formula & space group & method & incompressibility [GPa] & observed \\
\hline
TaS2Cl2 & P-1 & r2SCAN & 21 & - \\
V2AlO4 & P2/m & r2SCAN & 154 & - \\
Pd15EuSe32 & P1 & r2SCAN+rVV10 & 40 & - \\
ZnBi2Cl4 & R-3c & r2SCAN+rVV10 & 25 & - \\
ZnMnTeO6 & P312 & r2SCAN+U & 151 & - \\
SrMnGe & P4/nmm & r2SCAN+rVV10 & 49 & - \\
La3GeTe2 & I4/mmm & r2SCAN & 56 & - \\
Sc2SbS & Pnma & r2SCAN & 83 & - \\
Cu3La2O6 & Cmmm & PBEsol & 137 & - \\
WRh2O6 & P42/mnm & r2SCAN+U & 257 & - \\
aluminum nitride & - & LDA & 211 & bulk modulus = 207.9 GPa (hexagonal) \\
Mo2ZnO4 & Pbcm & r2SCAN+U & 164 & - \\